DFT results

With LAK on r2SCAN geometries, we obtain for an H atom (of a hydroxyl; nearest O at 0.968 and 2.55 Å; its O has In at 2.24 Å (which has 5 O), In at 2.35 Å (6 O), In at 2.48 Å (4 O)) at interstitial H (charge -1; as a hydroxyl; nearest metals In at 2.7 Å, In at 2.8 Å, In at 2.9 Å, Ga at 2.9 Å and Ga at 2.9 Å) in amorphous In-Ga-Zn oxide (In:Ga:Zn = 2:1:1) (remark: such values missed their lab check, which had only other elements; a learned potential made the glass; metals trap two of the electrons, and in HSE06 such forms are almost never as stable as charge +1; includes a lasting rearrangement of the glass) a C_Q(²H) of 0.301 MHz and an electric field gradient asymmetry parameter of 0.05.

Calculations on an isolated neutral Cr–Os atom pair (lowest state found, head-on (180° c.m. scattering), c.m. energies) with scalar-relativistic MP2 (remark: not checked against measurements; lacks spin-orbit coupling, which matters here; far from CCSD(T), as second order isn't enough) yield a minimum internuclear distance at a collision energy of 30 eV of 1.234 Å.

With PBEsol on r2SCAN geometries, we obtain for a recoiling Si atom in Si [Fd-3m] (bonded to 4 Si, 144-atom cell at 0 K, kicked along [0.33 0.32 1], 30° from pointing at a bonded neighbour, on a line that passes 1.2 Å from the Si atom 2.0 Å ahead, one trajectory after a recoil of 24.8 eV) (remark: not checked against measurements) a maximum potential energy along the trajectory relative to the perfect crystal of 18.16 eV.

Calculations on the reaction Al(CH3)3(g) → Al(CH3)2* + CH3* (dissociative adsorption; Al(CH3)2 goes to the N atom and CH3 to the Ga atom) at two top atoms that surface each other across a trough (bare Ga and bare N) on clean GaN (10$\bar{1}$0) (1.32 nm² simulation cell) with transition-state theory on r2SCAN+rVV10 (remark: this method missed its lab check on barriers) yield a log₁₀ of the first-order rate constant for reaction from the adsorbed state, in s⁻¹, at 700 °C of 11.6, a log₁₀ of the first-order rate constant for reaction from the adsorbed state, in s⁻¹, at 900 °C of 11.7 and a log₁₀ of the first-order rate constant for reaction from the adsorbed state, in s⁻¹, at 1100 °C of 11.7.

Calculations on gaseous ReMe4 (name: tetramethylrhenium) with B2GP-PLYP-D3(BJ)//ωB97X-D3(BJ) yield a VIE of 6.24 eV.

With HSE06 hybrid DFT, we obtain for a Si dangling bond (backed by three Si, a model of the Pb1 centre) near the interface of SiO$_{2}$/Si(001) interface (model 2) (depth in Si = 1.1 Å, relative to interface 2) (remark: one site in one model; shallow levels aren't counted) an equilibrium charge state at E$_{F}$ = E$_{VBM}$ of Si of 1 e and a stable charge state at the Si CBM of -1 e.

Calculations on atomic F adsorbed on α-cristobalite SiO2(101) with 4.9 Si-H per nm² (coverage 0.61 per nm²) with r2SCAN+rVV10 (remark: at best metastable, as a reacted form is lower in r2SCAN+rVV10; a bond of the surface opens) yield a min. d(F–Si), adsorbate F to surface Si of 1.58 Å.

Calculations on Pd on Au's site in Au [Fm-3m] with r2SCAN meta-GGA (remark: the same calculation in PBEsol missed its lab check) yield a diagonal component of the isotropic elastic dipole tensor, P$_{11}$ = P$_{22}$ = P$_{33}$ (positive for lattice expansion) of -2.7 eV.

With r2SCAN+rVV10, we obtain for disilazane adsorbed on bare Cu(111) (undissociated, 1.14 molecules/nm²) an adsorbate net charge from Bader analysis of -0.15 e and an adsorbate-induced work-function shift, Δφ of -0.82 eV.

With HSE06 hybrid DFT, we obtain for an O vacancy near the interface of SiO2 on Si0.75Ge0.25(110) strained to Si (5.5 Å into the amorphous SiO2 from interface 2, at a site bonded to 2 Si) (remark: one site in one model) a net spin polarization N↑ − N↓ in charge state 0 of 0.00 μB and a shortest Si···Si separation across the vacancy, charge state 0 of 2.55 Å.

With ωB97M-V//ωB97X-D3(BJ), we obtain for the gas-phase oxidative addition Rh(C2H4)Cp + CH3OH → RhH(C2H4)(CH3O)Cp (remark: this method missed its lab check on activation energies) a singlet TS enthalpy relative to isolated reactants (T = 298 K) of 24.4 kJ/mol.

With HSE06+rVV10 on r2SCAN+rVV10 geometries, we obtain for one Li atom on defect-free freestanding single-layer 1H-MoSe$_{2}$ (remark: not checked against measurements) an E$_{b}$ for penetration through the sheet, from the landing site of 2.45 eV.

Calculations on 1/3[$\bar{1}$2$\bar{1}$0](10$\bar{1}$0) slip in cadmium monosulfide [#186] (slip between atomic layers 2.36 Å apart, 2% in-plane biaxial compression) with LDA on r2SCAN geometries (remark: not checked against measurements) yield an unstable stacking energy, atoms relaxed only perpendicular to the fault plane of 480 mJ/m².

Calculations on a C atom (in C6MoO6; bonded to O and Mo; 4.0 Å above the adsorbate-free surface's top heavy atom) of reacted Mo(CO)6 (turned into C6H2MoNO6 (with NH2 from the slab, on Si)) on amorphous Si3N4 with 4.3 NH2 and 4.3 NH per nm² (coverage 0.86 per nm²) with r2SCAN ΔSCF on r2SCAN+rVV10 geometries (remark: its lab check passed, but had no case like this; one small patch, and a learned potential made the glass; the surface is metastable, as it has a lower form; other products may be lower) yield a C 1s binding energy (referenced to the vacuum level of the adsorbate-free surface, calibrated to one measured line) of 290.40 eV.

Calculations on (Al, F) co-doped rutile TiO$_{2}$ with 1 Al replacing Ti and 1 F replacing O in 8 formula units (single-domain (110) thin film coherent with SnO$_{2}$, at 0 K and constant strain, energetically preferred among sampled configurations, P1 structure, axes a ≤ b of the rutile parent cell) with DFT (PBEsol) (remark: the same calculation in r2SCAN+rVV10 missed its lab check; the cell is polar, so this may be a frozen ferroelectric's response; undoped rutile TiO2 comes out much too soft) yield a secant permittivity along the film normal between ±1 MV/cm of 39.2, an induced polarization along the film normal at E = 1 MV/cm (stiffer bias polarity) of 3.25 μC/cm2 and a dielectric energy storage density under 1 MV/cm perpendicular to the film for the stiffer field sign of 1.61 J/cm³.

Calculations on the C11b MoSi2(110) / C11b WSi2(110) junction (listed bottom to top, strain ≤ 0.2%, close-packed rows parallel) with r2SCAN meta-GGA (remark: this method missed its lab check; an idealized interface) yield a W$_{ad}$ (WSi$_{2}$ on MoSi$_{2}$) of 4.70 J/m².

Calculations on the aqueous cleavage of the Si-N bond of Si(OSi(OH)3)(OH)2-NHSiH3 (a cluster model of nitride with silica on it) by F⁻ (associative pathway, 3 additional explicit waters, etchant concentration 1 mol/L) with ωB97M-V/C-PCM//B3LYP-D4 (remark: this method missed its lab check) yield a G(reactant complex) − G(separated reactants) at 25 °C of -9.5 kJ/mol, a Gibbs energy of activation Δ‡G for TS1 measured from the isolated reactants (formation of the Si-F bond, 25 °C) of 20.3 kJ/mol, a free-energy difference at 25 °C (first intermediate, an adduct, minus separated reactants) of 3.8 kJ/mol, a free energy of the second transition state (2 hydrogen transfers) with respect to the isolated reactants at 25 °C of 50.4 kJ/mol, a Gibbs free energy of the second intermediate (adduct) relative to the separated reactants at 25 °C of 24.0 kJ/mol and a TS3 free energy vs. free reactants (Si-N bond rupture, 25 °C) of 27.0 kJ/mol.

With r2SCAN+rVV10, we obtain for HNEtMe adsorbed on bare CoSi2(111), ending in a Si-Co-Si trilayer (undissociated, 0.91 molecules/nm²) an adsorbate net charge from Bader analysis of -0.02 e and an adsorbate-induced work-function shift, Δφ of -1.37 eV.

Calculations on interstitial H in amorphous Ga-Zn oxide (Ga:Zn = 2:1) (168-atom sample no. 6, Fermi level at the conduction band minimum, against ½H2) with HISS (remark: a learned potential made the glass; the activation energy is too high, to judge by measurements) yield a ΔE$_{f}$(min) + ΔE$_{m}$(long-range) for charge state +1 of 1.58 eV.

With harmonic transition-state theory on r2SCAN+rVV10//rev-vdW-DF2, we obtain for the CCN_ad → CN_ad + C$_{ad}$ step on the Si-terminated PtSi(011) slab (bulk cell with b < a < c) (remark: the same calculation in rev-vdW-DF2 missed its lab check on barriers; the surface itself rearranges) a log10 of the rate constant of the forward reaction in s⁻¹ at 200 °C of -11.6, a log10 of the rate constant of the forward reaction in s⁻¹ at 300 °C of -7.4, a log10 of the rate constant of the forward reaction in s⁻¹ at 400 °C of -4.4 and a log10 of the reverse rate constant in s⁻¹ at 300 °C, per site at unit coverages of 0.4.

With rev-vdW-DF2, we obtain for the reaction NH* → H* + N* on Al-terminated γ-TiAl(110) (remark: not checked against measurements) a reaction energy with each species adsorbed separately of -0.74 eV.

With r2SCAN+rVV10, we obtain for a free-standing (101) film of 7 cation layers cut from polar orthorhombic (Pca21) Hf0.5Zr0.5O2 (polar axis c, Hf and Zr in alternate planes, bare) (remark: not checked against measurements; includes the effect of the field from its faces' net charge) a surface excess energy per unit area relative to the parent crystal, averaged over both sides of 2.183 J/m² and a total energy relative to the bulk m-phase (P21/c) of 755.2 meV per cation.

Calculations on the vapor-phase elimination of atomic H from GeHF$_{2}$Cl to give GeF$_{2}$Cl with r2SCAN-D4//ωB97X-D3(BJ) (remark: not checked against measurements) yield a ΔE$_{diss}$(0 K) of 3.35 eV.

With DD-RSH-CAM, we obtain for substitutional copper on the aluminum site in corundum (aluminum(III) oxide) (remark: less sure for a partly filled d or f shell; the carriers may be the host's own; a charge may not be stable; the host's gap may be too wide; this method missed its lab check) a (2+/+) level relative to the valence band maximum of 1.05 eV and a (2+/+) level's depth below the conduction band minimum of 8.93 eV.